First-principles data

HSE06 on r2SCAN geometries run on amorphous In-Ga oxide (In:Ga = 3:1), In atom (bonded to 5 O and 1 H; to 5 O without the defect; 2.07 Å from the defect) at interstitial H (charge -1; as H on metal; nearest metals In at 2.0 Å, In at 2.1 Å, In at 2.1 Å, In at 2.4 Å and In at 4.0 Å) (remark: such values missed their lab check, which had only other elements; a learned potential made the glass; usually not the lowest form at this charge) finished: C_Q(¹¹⁵In) = -263 MHz
r2SCAN run on amorphous mixed oxide of indium, gallium and zinc in the atomic proportions 10:1:1, In atom (bonded to 6 O; 3.85 Å from the defect) (the higher in coupling of 2 such) at an O vacancy (charge +2; the missing O was bonded to 2 In and 1 Zn; nearest metals Zn at 1.7 Å, In at 2.5 Å, In at 2.6 Å, In at 3.4 Å and In at 3.5 Å) (remark: such values missed their lab check, which had only other elements; a learned potential made the glass) finished: C_Q(¹¹⁵In) = 213 MHz, η_Q = 0.70
r2SCAN run on a-InGaO (In:Ga = 2:1), In atom (bonded to 6 O; 2.73 Å from the defect) at interstitial H (charge -1; as a hydroxyl; nearest metals In at 2.5 Å, In at 2.6 Å, In at 2.7 Å, Ga at 2.8 Å and Ga at 3.1 Å) (remark: such values missed their lab check, which had only other elements; a learned potential made the glass; metals trap two of the electrons, and in HSE06 such forms are almost never as stable as charge +1; includes a lasting rearrangement of the glass) finished: C_Q(¹¹⁵In) = 201 MHz, η_Q = 0.72
LAK on r2SCAN geometries run on amorphous In-Zn oxide (In:Zn = 2:1), In atom (with a share of the trapped electrons; neighbours O at 2.10, 2.12, 2.15 and 2.16 Å; nearest metal In at 2.80 Å; 2.28 Å from the defect) at an O vacancy (charge 0; the missing O was bonded to 3 In; nearest metals In at 1.7 Å, In at 2.3 Å, In at 2.5 Å, In at 3.0 Å and In at 3.2 Å) (remark: such values missed their lab check, which had only other elements; a learned potential made the glass; the structure isn't a minimum in HSE06; the sign means little, as η is near 1) finished: C_Q(¹¹⁵In) = -107 MHz, η_Q = 0.88
r2SCAN with semicore states run on a-InGaO (In:Ga = 1:5), In atom (bonded to 6 O at 2.10 to 2.31 Å), defect-free, melt-quenched sample 6 (remark: such values missed their lab check, which had only other elements; a learned potential made the glass; the sign means little, as η is near 1) finished: C_Q(¹¹⁵In) = -176 MHz
r2SCAN run on amorphous InGaZnO4, In atom (bonded to 4 O and 1 H; to 5 O without the defect; 1.67 Å from the defect) at an O vacancy holding one H (charge -1; as H on metal; the missing O was bonded to 3 In and 1 Zn; nearest metals In at 1.7 Å, Zn at 1.7 Å, In at 2.1 Å, In at 2.5 Å and Ga at 3.6 Å) (remark: such values missed their lab check, which had only other elements; a learned potential made the glass; it may ionize in a larger cell; metals trap two of the electrons, and in HSE06 such forms are almost never as stable as charge +1) finished: C_Q(¹¹⁵In) = -187 MHz, η_Q = 0.86
r2SCAN with semicore states run on amorphous mixed oxide of indium, gallium and zinc in the atomic proportions 3:2:1, In atom (bonded to 5 O at 2.07 to 2.28 Å), defect-free, melt-quenched sample 6 (remark: such values missed their lab check, which had only other elements; a learned potential made the glass) finished: C_Q(¹¹⁵In) = -224 MHz
HSE06 on r2SCAN geometries run on a-InZnO (In:Zn = 5:1), In atom (with a share of the trapped electrons; neighbours O at 2.07, 2.15, 2.23 and 2.28 Å; nearest metal In at 2.83 Å; 3.31 Å from the defect) at interstitial H (charge -1; as a hydroxyl; nearest metals In at 2.6 Å, In at 3.0 Å, In at 3.0 Å, In at 3.3 Å and In at 3.3 Å) (remark: such values missed their lab check, which had only other elements; a learned potential made the glass; the structure isn't a minimum in HSE06; it may ionize in a larger cell; metals trap two of the electrons, and in HSE06 such forms are almost never as stable as charge +1; includes a lasting rearrangement of the glass; the sign means little, as η is near 1) finished: C_Q(¹¹⁵In) = -323 MHz, η_Q = 0.87
r2SCAN run on a-InGaO (In:Ga = 1:1), In atom (bonded to 5 O; 2.08 Å from the defect) at an O vacancy (charge +2; the missing O was bonded to 3 In and 1 Ga; nearest metals In at 2.1 Å, Ga at 2.2 Å, In at 2.3 Å, In at 2.6 Å and Ga at 3.4 Å) (remark: such values missed their lab check, which had only other elements; a learned potential made the glass) finished: C_Q(¹¹⁵In) = 291 MHz, η_Q = 0.66
r2SCAN run on a-InZnO (In:Zn = 1:5), In atom (bonded to 5 O; 3.10 Å from the defect) at an O vacancy holding two H (charge +2; as one H on metal and a hydroxyl; the missing O was bonded to 4 Zn; nearest metals Zn at 1.7 Å, Zn at 2.0 Å, Zn at 2.2 Å, Zn at 2.6 Å and In at 3.1 Å) (remark: such values missed their lab check, which had only other elements; a learned potential made the glass; includes a lasting rearrangement of the glass) finished: C_Q(¹¹⁵In) = -207 MHz, η_Q = 0.48
r2SCAN with semicore states run on amorphous In-Ga oxide (In:Ga = 1:2), In atom (bonded to 6 O at 2.02 to 2.50 Å), defect-free, quenched sample 7 (remark: such values missed their lab check, which had only other elements; a learned potential made the glass) finished: C_Q(¹¹⁵In) = 320 MHz
HSE06 on r2SCAN geometries run on a-In2O3, In atom (bonded to 6 O; 3.95 Å from the defect) at interstitial H (charge -1; as a hydroxyl; nearest metals In at 2.6 Å, In at 2.7 Å, In at 2.7 Å, In at 2.8 Å and In at 2.9 Å) (remark: such values missed their lab check, which had only other elements; a learned potential made the glass; it may ionize in a larger cell; metals trap two of the electrons, and in HSE06 such forms are almost never as stable as charge +1; includes a lasting rearrangement of the glass) finished: C_Q(¹¹⁵In) = -134 MHz